DFT results

Within r²SCAN, Cs4MgCdSi2 [C2/m, #12] is found to have an average Si-site bond length (2 nearest neighbors) of 2.565 Å.

Si2H12B2N2 [P2_1/c, #14] was studied in r2SCAN+rVV10, where its average Si-site bond length (2 nearest neighbors) equals 1.488 Å.